- Pd$_6$Cu$_5$Te [Immm]: DFT-r2SCAN reflectance (450 nm) 53 %, reflectance (550 nm) 59 %, reflectance (633 nm) 62 %, reflectance (650 nm) 63 %
- Sc$_3$Zr$_5$ [Cmmm]: DFT-r2SCAN unscreened plasma energy of free electrons 3.37 eV, least unscreened plasma energy over polarisations 3.21 eV, lowest plasmon 7.30 eV, plasmonic quality −ε1/ε2 at 633 nm 0.35, sunlight absorbed by an opaque piece 38 %, daylight through a 10 nm film 29 %
- Am$_2$GeMoO$_8$ [I$\bar{4}$]: DFT-r2SCAN mean Bader charge (Am) 2.22 e, mean Bader charge (Ge) 2.44 e, mean Bader charge (Mo) 2.77 e, mean Bader charge (O) -1.21 e
- Cu$_2$CdSnSeS$_3$ [Cm]: r2SCAN shifted to the HSE06 gap refractive index at long wavelengths 2.92, electronic permittivity 8.51, refractive index at 589 nm 3.14, birefringence at long wavelengths 0.196, birefringence at 589 nm 0.211, onset of direct absorption at 1 per μm 0.99 eV
- Rb$_3$Pt$_2$O$_4$ [Cmcm]: DFT-r2SCAN nearest neighbours (Pt–O) 2.00 Å, nearest neighbours (Rb–O) 2.79 Å
- ScTiIrZn [F$\bar{4}$3m]: DFT-r2SCAN nearest neighbours (Sc–Ir) 2.76 Å, nearest neighbours (Sc–Zn) 2.76 Å, nearest neighbours (Ti–Ir) 2.76 Å
- SrSn5Se6 [C2/m]: r2SCAN+rVV10 shifted to the HSE06 gap computed onset above band gap 0.30 eV, onset of direct absorption at 10 per μm 1.16 eV, direct absorption at 589 nm 60 per μm, efficiency of an ideal solar cell 0.5 μm thick by direct absorption 7.7 %
- Tb2Ru3Si5 [Ibam]: DFT-r2SCAN mean Bader basin volume (Tb) 15.7 Å³, mean Bader basin volume (Ru) 19.2 Å³, mean Bader basin volume (Si) 14.6 Å³
- Co$_5$PtS$_8$ [F$\bar{4}$3m]: DFT-r2SCAN unscreened plasma energy of free electrons 1.59 eV, lowest plasmon 23.13 eV, sunlight absorbed by an opaque piece 53 %, daylight through a 10 nm film 30 %, mean interband ε2 from 800 to 2500 nm 26
- AgAu$_3$S$_2$ [R$\bar{3}$m]: r2SCAN shifted to the HSE06 gap + SOC refractive index at 589 nm (across c) 3.47, refractive index at 589 nm (along c) 3.00
- Cr$_2$AsP [Pmmn]: DFT-r2SCAN mean Bader charge (Cr) 1.03 e, mean Bader charge (As) -0.91 e, mean Bader charge (P) -1.16 e
- Ca$_2$IrCu [P4/mmm]: DFT-r2SCAN states at the Fermi level per eV per atom of its element (Ca 3d) 0.19, states at the Fermi level per eV per atom of its element (Ir 5d) 0.23, states at the Fermi level per eV per atom of its element (Cu 3d) 0.024
- KMn$_3$AlO$_8$ [Cm]: r2SCAN+U mean electron effective mass 9.00 electron masses
- Ba2PdPt3As4 [P-4m2]: DFT-r2SCAN nearest neighbours (Pt–As) 2.54 Å, nearest neighbours (Pd–As) 2.62 Å, nearest neighbours (Ba–As) 3.39 Å
- Hf$_3$Fe$_2$ [P4/mmm]: DFT-r2SCAN mean Bader basin volume (Hf) 16.4 Å³, mean Bader basin volume (Fe) 17.4 Å³
- Na2AgGdBr6 [C2]: r2SCAN+rVV10 hole mass (at 3° from [101]) 1.3 m_e, hole mass (along b) 4.5 m_e, hole mass (at 3° from [10−1]) 47 m_e